With r2SCAN+rVV10, we obtain for a Pm3̄m HfRu(100)/Fm3̄m MgO(100) junction (remark: this method failed a lab check: work of separation) an ideal work of separation (W_sep) of 1.38 J m-2.